{"compound": "Pt1 Si1 Y1", "space_group": "Pnma, orthorhombic", "system": "(001) slab, PtSi-terminated, with Y beneath", "method": "r2SCAN", "outer atoms move out from slab middle (Si) [Å]": -0.07, "outer atoms move out from slab middle (Pt) [Å]": -0.34}
{"compound": "Mg1 Ti1 Zr2", "space_group": "P4/mmm, tetragonal", "system": "(100) slab, terminated by half a plane of MgTi, with 2 Zr beneath", "method": "r2SCAN", "outer atoms move out from slab middle (Mg) [Å]": -0.08, "outer atoms move out from slab middle (Ti) [Å]": -0.18}
{"compound": "B1 C1 Cl2 N1 Sr3", "space_group": "Pnma, orthorhombic", "system": "(201) slab, terminated by SrCl (out of Sr2CCl), with N, SrB, SrC (out of Sr2CCl) and CCl beneath", "method": "r2SCAN", "outer atoms move out from slab middle (Cl) [Å]": 0.00, "outer atoms move out from slab middle (Sr) [Å]": -0.23}
{"compound": "Yb3Pd2Ga9", "space_group": "Immm", "system": "(100) surface, ending in Yb3Pd2Ga9 over Yb3Pd2Ga9", "method": "r2SCAN", "outer atoms move out from slab middle (Pd) [Å]": -0.23}